Computed values

The reaction CH3* + H* → CH4(g) (recombinative desorption) at two neighbouring rebonded atoms at a step's foot (Si-CH3 and Si-H) on 2×1-reconstructed Si(001) with rebonded SB steps, otherwise Cl-terminated (periodic surface cell, 4.73 nm²) was studied in transition-state theory on HSE06-D3(BJ)//r2SCAN+rVV10 (remark: r2SCAN+rVV10 missed its lab check on barriers; a state with two lone dangling bonds may have a lower, spin-polarized form), where its log10 of the rate constant of crossing the barrier in s⁻¹ (400 °C) equals -8.5, its log10 of the rate constant of crossing the barrier in s⁻¹ (600 °C) equals -3.5, its log10 of the rate constant of crossing the barrier in s⁻¹ (800 °C) equals -0.3 and its log10 of the rate constant of crossing the barrier in s⁻¹ (1000 °C) equals 1.8.